| formula | symmetry | functional | result |
|---|---|---|---|
| strontium iron oxide Sr$_{3}$Fe$_{2}$O$_{5}$ | Immm | HSE06, on the structure from r²SCAN, of the electrons alone, at long wavelengths | refractive index anisotropy (Δn) 0.238; n 2.104 |
| magnesium zinc selenide Mg$_{4}$ZnSe$_{5}$ | R3m | r²SCAN+rVV10 | K$_{0}$ 53 GPa |
| CuGeAsTe | Pca2$_{1}$ | r²SCAN+rVV10 | volume 24 A^3/atom |
| NiSi (nickel monosilicide) | Pmmn | r2SCAN meta-GGA | r2SCAN resistivity of a square wire of width 8 nm at 300 K, including any spin-orbit correction 15.6 μΩ cm; Drude momentum relaxation time of electrons at 300 K in r2SCAN, with any spin-orbit coupling correction included 19.6 fs; r2SCAN Ziman electron-phonon resistivity at 77 K, SOC-corrected where applicable 1.24 μΩ cm; Drude plasma energy at the r2SCAN level, with any correction for the spin-orbit interaction 5.10 eV; phonon-limited TCR at 300 K (r2SCAN, including any SOC correction) 0.385 % per K; ratio of the resistivity along the least conductive direction to that along the most conductive 1.65 |